crystal & space group & system & functional & result \\
\hline
Ni8In2P & P4/mmm & As substituting for P, 1 in 4 & DFT (PBEsol) & D(E) averaged from about 0.4 eV below to about 0.4 eV above EF 0.869 states/eV per atom \\
Rh-Co-Al compound Rh5CoAl4 & - & thin film exposing the (110) face, ~8 Å thick, outermost Al replaced by Ga & HSE06 hybrid DFT & theoretical band gap 0.00 eV \\
trigonal CsCaSbCl6 & #149 & (11-20) face, 10.5 Å thick layer & BLYP & theoretical band gap 3.20 eV \\
rhombohedral tungsten boride WB2 & #166 & (11-20) face, 7.5 Å thick layer & DFT (PBEsol) & surface energy per unit area 3.32 J m⁻² \\